First-principles data

| Formula | Case | Functional | Remark | Result |
|---|---|---|---|---|
| OH-terminated amorphous SiO2 (4.1 OH nm⁻²) | band of the bend of OH bonded to Si (the lower in wavenumber of 2 such; one mode per cell) at the reacting site after the step O-H* + O-SiMe2(NMe2)* → (O)2SiMe2* + HNMe2 (earlier: SiMe2(NMe2)2 binds at O-H and loses NMe2 as HNMe2), 1.5 nm² surface cell | DFT-PBEsol | not checked against measurements; one small patch, and a learned potential made the glass; the product may have lower forms; rough, from few k-points | infrared intensity (per cell, summed over both in-plane directions) 230 km/mol |
| otherwise H-terminated Si(001)-2×1 | band of the antisymmetric deformation of SiH3 bonded to Si (mixed with the antisymmetric deformation of SiH3 bonded to Ge; 2 modes per cell) at the reacting site after the step Si2H6(g) → SiH3* + SiH3* (at neighbouring atoms of two dimers in one row (bare Si and bare Ge)), 2.4 nm² surface cell | DFT-PBEsol | not checked against measurements; the product may have lower forms | infrared intensity (per cell, field normal to the surface) 4.4 km/mol |
| clean β-Si3N4(0001) slab | band of the twist of CH2 bonded to C and N (mixed with the wag of CH2 bonded to C and N; the higher in wavenumber of 2 such; 3 modes per cell) at the reacting site after the step Hf(NEtMe)4 → Hf(NEtMe)3* + NEtMe*, 1.5 nm² surface cell | DFT-PBEsol | not checked against measurements; the product may have lower forms | infrared intensity (per cell, field normal to the surface) 1.0 km/mol |
| H/Ge(100)-(2×1) at 1 ML coverage (one H on each dimerized Ge) | band of the Ge-H stretch of GeH bonded to three Ge (3 modes per cell) at the reacting site after the step Ge-H* + Hf(NMe2)4 → Ge-Hf(NMe2)3* + HNMe2, 1.3 nm² surface cell | r2SCAN+rVV10 | not checked against measurements; this method's intensities are noisy on Si and Ge, and weak ones by twofold or more; the product may have lower forms | infrared intensity (per cell, field normal to the surface) 72 km/mol |
| pristine α-Al2O3(0001) | band of the umbrella of CH3 bonded to N (2 modes per cell) at the reacting site after the step SiMe3(NMe2) → SiMe3* + NMe2*, 1.4 nm² surface cell | DFT-PBEsol | not checked against measurements; the product may have lower forms; rough, from few k-points | infrared intensity (per cell, summed over both in-plane directions) 22 km/mol |
| fluorinated monoclinic HfO2(-111), with 18.3 F per nm² | band of the Hf-F stretch of F bonded to Hf (6 modes per cell), 1.3 nm² surface cell | DFT-PBEsol | not checked against measurements; rough, from few k-points | infrared intensity (per cell, summed over both in-plane directions) 310 km/mol |
| otherwise H-passivated (11-20) surface of 4H-SiC | band of the rock of SiH3 bonded to C (mixed with the motion of the slab's own bonds; the lower in wavenumber of 2 such; one mode per cell) at the reacting site after the step SiH4(g) → SiH3* + H* (at two bonded surface atoms (bare Si and bare C)), 1.1 nm² surface cell | DFT-PBEsol | not checked against measurements; the product may have lower forms; less sure, as it couples to atoms that were held; rough, from few k-points | infrared intensity (per cell, summed over both in-plane directions) 43 km/mol |
| hydroxylated tetragonal SrTiO3(001), SrO-ended, with 3.3 OH that bridge two Sr and 3.3 lattice OH per nm² | band of the bend of OH bonded to two Sr (mixed with the skeletal bend at OH bonded to two Sr and Ti; 5 modes per cell), 1.2 nm² surface cell | DFT-PBEsol | not checked against measurements; the real surface's full reconstruction is left out | infrared intensity (per cell, field normal to the surface) 0.1 km/mol |